Simulation summary

- monoclinic HfO2 (No. 14), Hf-site Re (ReHf), total magnetic moment 1 μB for q = -2 and 0 μB for q = -3, metastable configuration at q = -2: HSE06 (remark: one charge is never the lowest (negative U); the host also self-traps holes; such energies were too low in their lab check) vertical emission energy if radiative (hole capture at charge -3) 3.98 eV, vertical photoionization energy (hole release from charge -2) 5.70 eV